Computed values

Task: estimate the PET-MAD-S 1.6 (machine-learned potential) result for Ti3NiSi4 (Pm) (-1% biaxial strain in the (001) plane).
Answer: energy relative to the unstrained cell 1.772 meV/atom and mean in-plane stress, positive in tension -2.034 GPa

Q: What does EAM (force field) give for W3Mo2 (Fmmm) (+2% biaxial strain in the (001) plane, other dimensions held)?
A: The energy relative to the unstrained cell is 25.29 meV/atom and the mean in-plane stress, positive in tension is 12.16 GPa.

Q: What does PBE give for cubic LaAlO3 (Pm-3m) (+3% biaxial strain in the (110) plane)?
A: The energy relative to the unstrained cell is 24.05 meV/atom and the mean in-plane stress, positive in tension is 11.13 GPa.

Task: estimate the rev-vdW-DF2 result for As4S4TeSe (Imm2) (uniaxial ε_[100] = +3%, ε⊥ = 0).
Answer: energy relative to the unstrained cell 5.079 meV/atom and uniaxial stress, positive in tension 1.960 GPa

Q: What does SevenNet-0 (machine-learned potential) give for AuCuSn8 (C222) (+1% uniaxial strain along [010])?
A: The energy relative to the unstrained cell is 0.233 meV/atom and the uniaxial stress, positive in tension is 0.291 GPa.

Q: What does PBEsol give for ferroelectric LiNbO3 (R3c) (-0.8% uniaxial strain along [0001])?
A: The energy relative to the unstrained cell is 0.433 meV/atom and the uniaxial stress, positive in tension is -1.612 GPa.

Q: What does MACE-MPA-0 (machine-learned potential) give for Zn4CuMgO6 (P3m1) (+1.5% equibiaxial strain in (0001))?
A: The energy relative to the unstrained cell is 3.364 meV/atom and the mean in-plane stress, positive in tension is 2.863 GPa.

Q: What does PBE give for Li2GeWO6 (R-3) (+3.6% equibiaxial strain in (10-10))?
A: The energy relative to the unstrained cell is 25.39 meV/atom and the mean in-plane stress, positive in tension is 11.52 GPa.

Q: What does rev-vdW-DF2 give for a sheet of Sn2SSe (-1.2% uniaxial strain along a shortest lattice vector)?
A: The energy relative to the unstrained cell is 0.722 meV/atom and the uniaxial stress, positive in tension is -0.412 N/m.

Task: estimate the PET-OMat-S (machine-learned potential) result for ZnCoO2 (P3m1) (-2.4% equibiaxial strain in (0001)).
Answer: energy relative to the unstrained cell 9.085 meV/atom and mean in-plane stress, positive in tension -4.684 GPa

Q: What does CHGNet 0.3.0+D3(BJ) (machine-learned potential) give for alpha-Bi2O3 (P21/c) (-3% biaxial strain in the (010) plane) (remark: doubtful: it relaxed to a cell whose proportions differ from the given one's by over 8%)?
A: The energy relative to the unstrained cell is 10.65 meV/atom and the mean in-plane stress, positive in tension is -3.543 GPa.

Task: estimate the PET-OMAD-S (machine-learned potential) result for barium calcium tungstate (I4/m) (-1.2% equibiaxial strain in (110)).
Answer: energy relative to the unstrained cell 3.442 meV/atom and mean in-plane stress, positive in tension -3.234 GPa

Q: What does PET-OMAD-S (machine-learned potential) give for K2ClBr (C2/m) (+4.5% shear strain between [100] and [010])?
A: The energy relative to the unstrained cell is 2.917 meV/atom and the shear stress is 0.640 GPa.

Q: What does PBEsol give for ZnCd2MgO4 (P3m1) (-3% equibiaxial strain in (0001))?
A: The energy relative to the unstrained cell is 11.54 meV/atom and the mean in-plane stress, positive in tension is -4.440 GPa.

Q: What does r2SCAN give for a free-standing 2D crystal of zirconium(IV) sulfide (+1.5% equibiaxial in-plane strain)?
A: The energy relative to the unstrained cell is 5.040 meV/atom and the mean in-plane stress, positive in tension is 1.381 N/m.

Task: estimate the r2SCAN result for TiSiN (I4_1md) (-0.8% equibiaxial strain in (001)) (remark: doubtful).
Answer: energy relative to the unstrained cell 1.466 meV/atom and mean in-plane stress, positive in tension -2.481 GPa

Q: What does r2SCAN+SOC give for CuAu-ordered Ga2SbAs (P-4m2) (+0.5% biaxial strain in the (001) plane)?
A: The energy relative to the unstrained cell is 0.434 meV/atom and the mean in-plane stress, positive in tension is 0.522 GPa.

Task: estimate the PBE+SOC result for wurtzite BeTe (P63mc) (-0.75% uniaxial strain along [11-20]).
Answer: energy relative to the unstrained cell 0.524 meV/atom and uniaxial stress, positive in tension -0.981 GPa

Task: estimate the MACE-MPA-0 (machine-learned potential) result for Ge2Sb2Se2Te3 (Cm) (+4.5% biaxial strain in the (001) plane, other dimensions held).
Answer: energy relative to the unstrained cell 25.05 meV/atom and mean in-plane stress, positive in tension 2.553 GPa

Q: What does PET-OMAD-S (machine-learned potential) give for CoPdO2 delafossite ((0001)-plane biaxial strain: +2%, cell clamped out of plane)?
A: The energy relative to the unstrained cell is 11.30 meV/atom and the mean in-plane stress, positive in tension is 8.546 GPa.

Task: estimate the GFN1-xTB (tight binding) result for Ti4TaC5 (R-3m) (+0.75% equibiaxial strain in (0001)).
Answer: energy relative to the unstrained cell 1.782 meV/atom and mean in-plane stress, positive in tension 3.861 GPa

Q: What does PET-OMAD-S (machine-learned potential) give for Nb6BiSb (Pm-3) (-1.5% biaxial strain in the (001) plane, other dimensions held)?
A: The energy relative to the unstrained cell is 10.54 meV/atom and the mean in-plane stress, positive in tension is -6.357 GPa.

Task: estimate the PBEsol result for hexagonal-diamond germanium (uniaxial ε_[11-20] = -2.25%, ε⊥ = 0).
Answer: energy relative to the unstrained cell 5.414 meV/atom and uniaxial stress, positive in tension -3.259 GPa

Task: estimate the PET-OMat-S (machine-learned potential) result for InAl (P4/mmm) ([001] axis strained uniaxially by +3%) (remark: doubtful: it relaxed to a cell whose proportions differ from the given one's by over 8%).
Answer: energy relative to the unstrained cell 1.412 meV/atom and uniaxial stress, positive in tension 0.733 GPa